crystal & method & W-H distance (new bond in the first product) [Å] & W-H Mayer bond order (new bond in the first product) & Hirshfeld charge on the W in the first product [e] & Si-C distance (new bond in the second product) [Å] & Si-C Mayer bond order (new bond in the second product) & Hirshfeld charge on the Si at the reaction site in the second product [e] \\
\hline
exchange reaction W(CH$_{3}$)$_{6}$(g) + Si$_{2}$H$_{6}$(g) → WH(CH$_{3}$)$_{5}$(g) + CH$_{3}$SiH$_{2}$SiH$_{3}$(g) & ωB97X-D3(BJ) & 1.68 & 0.91 & 0.58 & 1.88 & 1.11 & 0.23 \\